Simulation summary

Sb3Se4Br [No. 12] by PBEsol → average first-shell bond length around the Sb site 2.992 Å
Au2Ni3Sb2 [No. 8] by PBE → average first-shell bond length around the Sb site 2.670 Å
In3BSb4 [Pm] by PBE → average first-shell bond length around the Sb site 2.680 Å
Sb2RuFeO6 [C2/m] by PBE → average first-shell bond length around the Sb site 2.015 Å
InBAl2Sb4 [Pm] by LDA → average first-shell bond length around the Sb site 2.541 Å
ordered AgSbS1.5Te1.5 [No. 8] by PBEsol → average first-shell bond length around the Sb site 2.396 Å
Na2H2SbCl [No. 6] by PBE → average first-shell bond length around the Sb site 1.757 Å
AlB7N6Sb2 [Pm] by PBE+D3(BJ) → average first-shell bond length around the Sb site 2.788 Å